Simulation summary

RPBE gives one adsorbed Ga atom on an Ir(111) substrate (remark: the same calculation in r2SCAN+rVV10 missed its lab check on barriers) a hopping diffusion barrier in the easiest direction of 0.093 eV.
r2SCAN+rVV10 predicts that one adsorbed Y atom on an Ti(0001) substrate (remark: this method missed its lab check on barriers) has a hopping diffusion barrier in the easiest direction of 0.071 eV.
PBEsol gives a single Ag adatom on Mo(110) under 3% of biaxial tension (remark: not checked against measurements) a hopping diffusion barrier in the easiest direction of 0.201 eV.
PBEsol gives a single C adatom on bare InAs(110) (remark: the same calculation in r2SCAN+rVV10 missed its lab check on barriers; the adatom is metastable, as it's lower once it enters or rearranges the surface; it may sink or react before it hops; assumes that the spin changes freely along the path) a hopping diffusion barrier in the easiest direction of 0.947 eV and a hopping diffusion barrier in the second easiest direction of 1.822 eV.
PBEsol gives a single O adatom on monolayer MoTe2 (remark: the same calculation in r2SCAN+rVV10 missed its lab check on barriers) a hopping diffusion barrier in the easiest direction of 0.801 eV.
RPBE predicts that an isolated Mo adatom on Cu(111) with 25% Mn in the top layer (remark: not checked against measurements; functionals disagree on its spin; the added element's arrangement is assumed) has a hopping diffusion barrier in the easiest direction of 0.576 eV and a barrier for exchange with a surface atom of 1.075 eV.
r2SCAN+rVV10 gives an individual tungsten adatom on a two-monolayer pseudomorphic platinum film on Ru(0001) (remark: not checked against measurements; the adatom is metastable, as it's lower once it enters or rearranges the surface; the added element's arrangement is assumed) a hopping diffusion barrier in the easiest direction of 0.159 eV.
PBEsol gives a single Ti adatom on monolayer MoSe2 (remark: the same calculation in r2SCAN+rVV10 missed its lab check on barriers; a closer site of lower spin may have been missed) a hopping diffusion barrier in the easiest direction of 0.614 eV.
RPBE gives one adsorbed B atom on an Hf(0001) substrate (remark: the same calculation in r2SCAN+rVV10 missed its lab check on barriers; the slab's magnetism may be an artefact) a hopping diffusion barrier in the easiest direction of 0.621 eV.
r2SCAN+rVV10 gives one adsorbed Ga atom on an Co(0001) substrate (remark: this method missed its lab check on barriers) a hopping diffusion barrier in the easiest direction of 0.149 eV.
r2SCAN+rVV10 gives a single Co adatom on 3%-biaxially-tensile-strained monolayer WS2 (remark: this method missed its lab check on barriers) a hopping diffusion barrier in the easiest direction of 0.769 eV.
HSE06//r2SCAN+rVV10 gives one chromium atom adsorbed on a 1T-phase ZrS2 monolayer (remark: the same calculation in r2SCAN+rVV10 missed its lab check on barriers; the program warned about an electronic state; may depend on the cell and k-mesh) a hopping diffusion barrier in the easiest direction of 0.445 eV.
PBEsol predicts that a single tungsten adatom on the (111) surface of rhodium with quarter-monolayer carbon coverage (remark: not checked against measurements; the search for paths was incomplete; the adatom is metastable, as it's lower once it enters or rearranges the surface; it may sink or react before it hops; the added element's arrangement is assumed) has a hopping diffusion barrier in the easiest direction of 1.328 eV.
rev-vdW-DF2 predicts that a single C adatom on bare CoSi2(111), ending in a Si-Co-Si trilayer (remark: the same calculation in r2SCAN+rVV10 missed its lab check on barriers) has a hopping diffusion barrier in the easiest direction of 0.665 eV.
RPBE predicts that one adsorbed Co atom on an Al(110) substrate (remark: the same calculation in r2SCAN+rVV10 missed its lab check on barriers; the adatom is metastable, as it's lower once it enters or rearranges the surface) has a hopping diffusion barrier in the easiest direction of 0.692 eV, a hopping diffusion barrier in the second easiest direction of 1.449 eV and a barrier for exchange with a surface atom of 0.413 eV.
HSE06//r2SCAN+rVV10 predicts that one Pt atom on an otherwise adsorbate-free monoclinic HfO2(-111) slab (remark: the same calculation in r2SCAN+rVV10 missed its lab check on barriers; the adatom is metastable, as it's lower once it enters or rearranges the surface) has a hopping diffusion barrier in the easiest direction of 0.920 eV.
rev-vdW-DF2 predicts that Ag adatom/4H-SiC(0001):H (one H on each outermost Si) (remark: the same calculation in r2SCAN+rVV10 missed its lab check on barriers) has a hopping diffusion barrier in the easiest direction of 0.002 eV.
rev-vdW-DF2 gives a single Ag adatom on bare wurtzite ZnO(10-10) (remark: the same calculation in r2SCAN+rVV10 missed its lab check on barriers) a hopping diffusion barrier in the easiest direction of 0.047 eV and a hopping diffusion barrier in the second easiest direction of 0.321 eV.
r2SCAN+rVV10 predicts that a single Au adatom on bare NiAl(110) (remark: this method missed its lab check on barriers) has a hopping diffusion barrier in the easiest direction of 0.343 eV.
PBEsol predicts that a single Cl adatom on bare β-Si3N4(0001) (remark: the same calculation in r2SCAN+rVV10 missed its lab check on barriers; the adatom is metastable, as it's lower once it enters or rearranges the surface; it may sink or react before it hops; the surface is metastable, as it has a lower form) has a hopping diffusion barrier in the easiest direction of 1.874 eV.
rev-vdW-DF2 gives a single V adatom on 1L h-BN (remark: the same calculation in r2SCAN+rVV10 missed its lab check on barriers) a hopping diffusion barrier in the easiest direction of 0.257 eV.
PBEsol gives an isolated gold adatom on the (111) surface of platinum subjected to 1.5% tensile biaxial strain (remark: not checked against measurements) a hopping diffusion barrier in the easiest direction of 0.236 eV.
rev-vdW-DF2 predicts that a single Pd adatom on diamond(111), with one H on each top C atom (remark: the same calculation in r2SCAN+rVV10 missed its lab check on barriers) has a hopping diffusion barrier in the easiest direction of 0.044 eV.
rev-vdW-DF2 predicts that a single Ag adatom on monolayer WSe2 under 1.5% of biaxial tension (remark: the same calculation in r2SCAN+rVV10 missed its lab check on barriers) has a hopping diffusion barrier in the easiest direction of 0.060 eV.